DFT results

1. Zn5S3Se2 (space group R3m), (11-20) surface, 3.9 Å film: DFT (PBE) EA 3.3 eV
2. ordered Ge₀.₇₅Si₀.₂₅O₂ (space group #12), bismuth atom occupying a germanium lattice site (Bi_Ge) (site 1 of 2), 1 in 9: rev-vdW-DF2 (remark: doubtful) net spin magnetization integrated over the cell 0.925 μB
3. HfZrTi₃MoN₆ (space group #8): PET-OMat-S (machine-learned potential) transverse sound velocity vt of the polycrystalline aggregate 4.120 km/s, Debye temperature from elastic constants 623.2 K
4. (110) CsCl-type ScRu surface, 13.4 Å film: DFT (PBEsol) E_surf 2.0 J/m²
5. CoSbS (space group P213), neutral S interstitial, 24-atom cell, from the pure elements: DFT (PBEsol) (remark: doubtful: it includes the strain energy of another functional's geometry) energy of formation 2.5 eV
6. antiperovskite Ti₃InC (space group #221), tantalum atom occupying a titanium lattice site (Ta_Ti), 16.7% Ta: DFT (PBE) near-Fermi-level density of states (DOS, window half-width ≈ 0.4 eV) 0.752 states/eV per atom
7. HfRu, film, in (110) orientation,, about 9 Å thick: MS2 near-Fermi-level density of states (DOS, window half-width ≈ 0.2 eV) 0.584 states/eV per atom
8. La₂FeCoSi₂ (space group #115), gallium atom occupying a silicon lattice site (Ga_Si), 1 in 8: DFT (r2SCAN) energy of substitution 1.0 eV
9. Pb₃Ti₂SnO₉ (space group #6), neutral oxygen vacancy defect (Vac_O) (site 5 of 9), 30-atom cell, from the pure elements: vdW-DF-C09 (remark: doubtful: it includes the strain energy of another functional's geometry) energy of formation 5.4 eV
10. ordered MoS₀.₂₅Se₁.₇₅ (space group #6), antimony atom occupying a selenium lattice site (Sb_Se) (site 5 of 7), 1 in 14: r2SCAN+rVV10 (remark: doubtful: it includes the strain energy of another functional's geometry) energy of substitution 2.1 eV
11. ordered Cd₀.₇₅Hg₀.₂₅Te (space group #215): PET-OMAD-S (machine-learned potential) Debye temperature from elastic constants 144.3 K
12. HfPtSi₂ (space group #26), gold atom occupying a platinum lattice site (Au_Pt), under -1.2% of biaxial strain in the (010) plane (on the ordered crystal's own axes), 25% Au: DFT (PBE) unit-cell parameter a 3.120 angstrom, lattice constant b 6.953 angstrom, c 6.082 angstrom, average distance from the dopant site to its 6 nearest neighbors 2.619 angstrom, change in average atomic volume 0.756 %
13. (101̄0) Rb₂SnF₆ surface (space group #164), 10.7 Å film: hybrid DFT (HSE06) ionisation energy 9.1 eV
14. LiAg₃C₂O₆ (space group #1): DFT (PBE) harmonic mean of the directional hole effective masses 1.169 mₑ
15. ordered Cd₀.₅Zn₀.₅O (space group #156), neutral oxygen vacancy defect (Vac_O) (next to 4 Zn), 32-atom cell, from the pure elements: SevenNet-0 (machine-learned potential) energy of formation 3.9 eV
16. Cu₂InAlO₄ (space group #164): DFT (PBEsol) static εr 9
17. Al₆P₂As₃Sb (space group #8): DFT (r2SCAN) mean atomic volume 23 Å3/atom
18. huntite-type YFe3B4O12 (space group R32), Co substituting for Fe, 1 in 6: DFT (PBE) (remark: not the ground state) calculated widest band gap in the vicinity of the Fermi level 0.356 eV, calculated HOMO-LUMO energy gap ΔEHL 0.356 eV
19. (101) anti-ThCr2Si2-type Gd₂BiO₂ surface, 11.2 Å film: DFT (PBEsol) total magnetic moment per atom 2.8 μB per atom
20. LaLuO3 (space group Pnma), (001) surface, 8.7 Å film: DFT (PBEsol) EA 1.9 eV
21. BaSrTi2O6 (space group P4/mmm): DFT (PBE) ΔHf -3.1 eV/atom
22. Zr2HfTiO8 (space group P1): HSE03 calculated Eg 4.5 eV
23. Ba₃Ac (space group #194), lanthanum atom occupying a barium lattice site (La_Ba), 1 in 18: PET-OMat-S (machine-learned potential) energy of substitution 0.3 eV
24. Na2ZnHfO4 (space group C2/m): DFT (r2SCAN) ΔHf -2.5 eV/atom